Calculated properties

At the DFT-PBE level, a (10-10)-oriented GaVC2 surface (P6_3mc) (film 14.3 angstroms in thickness) shows a mean distance to the nearest neighbour of 1.906 Å, a distance between the film's outermost nuclei of 13.36 Å and a shortest distance between two atoms of 1.721 Å. At the DFT-PBE level, the (001) surface of Mg (Fm-3m) (11.3 Å film) shows a mean distance to the nearest neighbour of 3.147 Å, a distance between the film's outermost nuclei of 8.772 Å and a shortest distance between two atoms of 3.144 Å. At the DFT-PBEsol level, a (001)-oriented B1 potassium chloride surface (film 15.6 angstroms in thickness) shows a mean distance to the nearest neighbour of 3.102 Å, a distance between the film's outermost nuclei of 12.49 Å and a shortest distance between two atoms of 3.088 Å. At the DFT (r2SCAN) level, a (111) slab of potassium sulphide (K2S) (Fm-3m) (film 4.2 angstroms in thickness) shows a mean distance to the nearest neighbour of 3.208 Å, a distance between the film's outermost nuclei of 2.138 Å and a shortest distance between two atoms of 3.208 Å. According to PBE+D3(BJ), an isolated sheet of BiSb3Se4Te2 (Pm) (2L) has a mean distance to the nearest neighbour of 2.853 Å, a height between the outermost atoms of 16.84 Å and a mean spacing of the layers of 9.629 Å. At the DFT (LDA) level, a (001)-oriented B1 strontium sulfide surface (film 8.9 angstroms in thickness) shows a mean distance to the nearest neighbour of 2.928 Å, a distance between the film's outermost nuclei of 5.905 Å and a shortest distance between two atoms of 2.904 Å. At the DFT-PBEsol level, a (11-20)-oriented GeSiCSn surface (P3m1) (film 5.6 angstroms in thickness) shows a mean distance to the nearest neighbour of 2.045 Å, a distance between the film's outermost nuclei of 4.670 Å and a shortest distance between two atoms of 1.771 Å. At the DFT (r2SCAN) level, a (010)-oriented Hf4ZrN5 surface (Immm) (film 6.8 angstroms in thickness) shows a mean distance to the nearest neighbour of 2.195 Å, a distance between the film's outermost nuclei of 4.801 Å and a shortest distance between two atoms of 2.126 Å. At the DFT-PBE level, the (100) surface of CSi3 (Fmm2) (8.5 Å film) shows a mean distance to the nearest neighbour of 1.886 Å, a distance between the film's outermost nuclei of 7.089 Å and a shortest distance between two atoms of 1.804 Å. According to DFT-PBEsol, a (001)-oriented Au2AgSn surface (Cmcm) (film 12.3 angstroms in thickness) has a mean distance to the nearest neighbour of 2.916 Å, a distance between the film's outermost nuclei of 9.807 Å and a shortest distance between two atoms of 2.896 Å. At the DFT (r2SCAN) level, the (110) surface of Mo (Im-3m) (11.1 Å film) shows a mean distance to the nearest neighbour of 2.652 Å, a distance between the film's outermost nuclei of 8.706 Å and a shortest distance between two atoms of 2.633 Å. According to DFT-PBEsol, a (010)-oriented LiBeBO3 surface (P-1) (film 11.9 angstroms in thickness) has a mean distance to the nearest neighbour of 1.491 Å, a distance between the film's outermost nuclei of 11.00 Å and a shortest distance between two atoms of 1.309 Å. According to DFT-PBE, a (11-20)-oriented CoNiAs2 surface (P-3m1) (film 5.4 angstroms in thickness) has a mean distance to the nearest neighbour of 2.307 Å, a distance between the film's outermost nuclei of 3.681 Å and a shortest distance between two atoms of 2.260 Å. At the DFT-PBEsol level, a (11-20)-oriented ScInGaN3 surface (P3m1) (film 7.9 angstroms in thickness) shows a mean distance to the nearest neighbour of 2.106 Å, a distance between the film's outermost nuclei of 6.532 Å and a shortest distance between two atoms of 2.005 Å. According to DFT-PBE, a (11-20)-oriented CuGaSSe surface (P3m1) (film 7.9 angstroms in thickness) has a mean distance to the nearest neighbour of 2.346 Å, a distance between the film's outermost nuclei of 6.926 Å and a shortest distance between two atoms of 2.302 Å. At the DFT-PBE level, a (11-20)-oriented CoPtSi4 surface (R-3m) (film 5.9 angstroms in thickness) shows a mean distance to the nearest neighbour of 2.312 Å, a distance between the film's outermost nuclei of 4.015 Å and a shortest distance between two atoms of 2.269 Å. At the DFT (r2SCAN) level, a (100)-oriented Cd3SSe2 surface (I-4m2) (film 4.3 angstroms in thickness) shows a mean distance to the nearest neighbour of 2.526 Å, a distance between the film's outermost nuclei of 3.210 Å and a shortest distance between two atoms of 2.460 Å. At the DFT-PBE level, the (11-20) surface of CrNbC2 (P-6m2) (4.4 Å film) (remark: doubtful) shows a mean distance to the nearest neighbour of 1.978 Å, a distance between the film's outermost nuclei of 2.940 Å and a shortest distance between two atoms of 1.892 Å. At the DFT-PBEsol level, a (101)-oriented β-BaZn2As2 surface (I4/mmm) (film 11.7 angstroms in thickness) shows a mean distance to the nearest neighbour of 2.660 Å, a distance between the film's outermost nuclei of 10.66 Å and a shortest distance between two atoms of 2.408 Å. At the DFT-PBE level, a (11-20)-oriented wurtzite cadmium sulphide surface (film 8.4 angstroms in thickness) shows a mean distance to the nearest neighbour of 2.505 Å, a distance between the film's outermost nuclei of 6.615 Å and a shortest distance between two atoms of 2.477 Å. At the DFT-PBEsol level, the (110) surface of RuCoAl2 (P4/mmm) (10.3 Å film) shows a mean distance to the nearest neighbour of 2.469 Å, a distance between the film's outermost nuclei of 8.295 Å and a shortest distance between two atoms of 2.391 Å. According to DFT-PBE, the (11-20) surface of TaNbCN (R3m) (4.7 Å film) has a mean distance to the nearest neighbour of 2.143 Å, a distance between the film's outermost nuclei of 3.191 Å and a shortest distance between two atoms of 2.077 Å. At the DFT-PBE level, the (010) surface of AgBiS (Pnma) (8.8 Å film) shows a mean distance to the nearest neighbour of 2.498 Å, a distance between the film's outermost nuclei of 7.090 Å and a shortest distance between two atoms of 2.446 Å. According to DFT-PBEsol, a (110)-oriented ScInN2 surface (P4/mmm) (film 4.6 angstroms in thickness) has a mean distance to the nearest neighbour of 2.179 Å, a distance between the film's outermost nuclei of 2.375 Å and a shortest distance between two atoms of 2.085 Å.